Simulation summary

DFT (PBEsol) gives Pt4SiGe3 (space group Pm) (+2% biaxial strain in the (100) plane) a computed E$_{g}$ of 0.00 eV.